Simulation summary

Task: estimate the PBE+D3(BJ) result for a 2D form of B$_{2}$S$_{2}$Te [P-3m1] (3 ML).
Answer: cleavage energy E$_{cl}$ 0.48 J m⁻²

Task: estimate the PET-OMat-S (machine-learned potential) result for the (001) surface plane of niobium iridium silicide NbIrSi [Pnma] (10.9 Å thick film).
Answer: γ$_{surf}$ 2.64 J m⁻²

Q: What does DFT-PBEsol give for the (001) surface plane of W$_{2}$Mo intermetallic [Fmmm] (13.4 Å thick film)?
A: The electronic density of states near the Fermi level (within about 0.2 eV) is 0.627 states/eV per atom.

Q: What does LDA (VWN)+SOC give for the indium telluride In$_{2}$Te$_{3}$ [R-3m]?
A: The electronic density of states near the Fermi level (within about 0.2 eV) is 0.293 states/eV per atom.

Q: What does r2SCAN+D3(BJ) give for a sheet of In2TeSe [R3m] (1 layer)?
A: The hole conductivity effective mass (directional harmonic mean) is 0.239 m_0.

Task: estimate the PET-OMAD-S (machine-learned potential) result for Pb2Be2MgS5 [C2/m].
Answer: formation energy per atom -0.69 eV atom⁻¹

Q: What does PET-OMat-S (machine-learned potential) give for the hafnium zirconium tungsten nitride Hf$_{2}$ZrW$_{3}$N$_{6}$ [P-6]?
A: The Debye characteristic temperature from elastic data is 493.3 K.

Q: What does PBE+D3(BJ) give for SbAs3P4 [P1]?
A: The mass density is 4.766 g/cc, the mean nearest-neighbour (NN) spacing is 2.395 Å, the lattice parameter a is 5.530 Å, the unit-cell parameter b is 5.532 Å, the c lattice constant is 5.709 Å and the average distance d$_{avg}$ from As to the 3 nearest atoms is 2.388 Å.

Q: What does DFT-PBE give for the (110) surface of MgZnO2 [P4/mmm] (4.3 Å film)?
A: The γ$_{surf}$ is 0.71 J m⁻².

Q: What does DFT-PBEsol give for the cubic GaAs (110) surface (12.1 Å thick film)?
A: The IP is 4.91 eV.
Measurements on it find an ionisation energy of 5.5 eV (zinc blende, single crystal, (110) face, cleaved in UHV).

Q: What does DFT-PBE give for Cd substituting for Al (CdAl) in ordered Sc$_{0.5}$Al$_{0.5}$N [P3m1] (Cd doping level: 11.1%)?
A: The net magnetic moment of the simulation cell (spin only) is 0.999 μB and the maximum spin magnetic moment on a single atom is 0.184 μB.

Q: What does PBE+D3(BJ) give for Bi substituting for Ge (BiGe) in ordered Sn$_{0.5}$Ge$_{0.5}$SSe [Pm] (1/4 substitution)?
A: The computed maximum gap around the Fermi energy is 0.402 eV and the computed energy gap between occupied and unoccupied states is 0.000 eV.